First-principles data

r2SCAN+rVV10 gives the etch step (*O)3Si(OH) + HF(g) + H2O(g) → (*O)3SiF + H2O(g) + H2O(g) (HF replacing OH, with H2O as the proton's relay) on α-quartz SiO2(10-10) with 7.6 vicinal silanols per nm² (1.31 nm² cell) (remark: this method missed its lab check on barriers; the saddle may be that of another motion) an activation energy from the adsorbed state of 1.18 eV, a ΔE‡ measured from the separated reactants of -0.29 eV, a ΔE‡_rev (adsorbed products → TS) of 1.18 eV and a largest forward energy span between any two states of the reaction profile, including desorption of 1.50 eV.